First-principles data

When Ag₂BaBr₈ (I422) is calculated with HSE06 (remark: doubtful: it includes the strain energy of another functional's geometry), the formation energy is -0.72 eV/atom.